First-principles data

r2SCAN run on C_O in a stack of (010)-oriented m-HfO₂ between (001)-oriented TiN electrodes with an O excess of 3.7 nm⁻², N = 9.4×10¹³ cm⁻², 2.2 Å from the electrode's outermost plane at interface 1, site with 2 Hf and 1 Ti bonds (remark: one site in one model; only its sign was checked against measurements) finished: change in electron barrier height, ΔΦB,n (positive = higher EWF) = 0.23 eV